Computed values

HSE run on As-for-Si substitution at an undercoordinated Si site (three Si–N back bonds, one dangling bond) near the interface in SiO₂-capped Si₃N₄, 2.0 Å into the amorphous Si3N4 from interface 1 (remark: one site in one model; shallow levels aren't counted; the defect moves or rebonds away from this site) finished: equilibrium trap charge state with EF at Ev of a-Si₃N₄ = 0.00 e, stable charge q with the Fermi energy at the amorphous Si₃N₄ conduction-band edge = -2 e